| Crystal | Case | Theory | Remark | Initial-state O 1s binding-energy shift (relative to its element's mean in the defect-free film) [eV] |
|---|---|---|---|---|
| amorphous InGaZnO4 of low density (5.53 g/cm³) | O atom (neighbours Zn at 1.90 Å (which has 4 O), Ga at 1.95 Å (5 O), Zn at 1.98 Å (4 O), In at 2.32 Å (6 O)), defect-free, quenched sample 1 | r2SCAN | not checked against measurements; a learned potential made the glass | 0.27 |